Calculated properties

* tetragonal Cr2MoO9 (P4/mmm, #123): PET-MAD-S 1.6 (machine-learned potential) volume 12.3 Å³/atom
* germanium(IV) selenide (GeSe2), freestanding sheet: PBE electronic density of states near the Fermi level (within about 0.2 eV) 0.288 states/eV per atom
* PdBi2 (Pnnm): PBEsol electronic density of states near the Fermi level (within about 0.4 eV) 0.450 states/eV per atom
* hexagonal Li8GeO6 (P63cm, #185): PBEsol harmonic mean of the directional hole effective masses 2.213 m_0